DFT results

an isolated Mo adatom on Rh(111) covered with 0.25 ML of C was studied in r2SCAN+rVV10 (remark: this method missed its lab check on metal adatoms; the slab's magnetism may be an artefact; the added element's arrangement is assumed), where its adsorption energy from the free atom (negative if bound) equals -6.424 eV.
F₂ adsorbed on TiN(111) with O occupying all sites of the next N layer (coverage 1.08 per nm², reacted: split into 2 × F (on Ti), 1 F-F bond opened) was studied in r2SCAN+rVV10 (remark: not checked against measurements; an idealized termination; other products may be lower), where its reactive adsorption energy from the gas (negative if exothermic) equals -8.43 eV.
Within r2SCAN meta-GGA, a suspended 0.47 nm diameter [100]-oriented nanowire of TiSi₂ (space group Fddd) (with a the shortest axis and c the longest, 6 atoms per repeat, as Ti2Si4) (remark: this method missed its lab check on elements' work functions; partly reconstructed from the ideal cut; magnetic here, unlike the bulk, perhaps spuriously; counted from a Fermi level inside its gap) is found to have a work function of 4.05 eV.
CHCHO* dissociation into HCO* and CH* on Mo(110) was studied in RPBE//rev-vdW-DF2, where its activation barrier from the adsorbed reactant equals 0.71 eV.